Simulation summary

DFT (r2SCAN) predicts that CaPbB4C4 (space group I422) (remark: doubtful: it includes the strain energy of another functional's geometry) has a mixing enthalpy with respect to I4/mcm CaB₂C₂ and I4/mcm PbB₂C₂ of 16.11 meV/atom.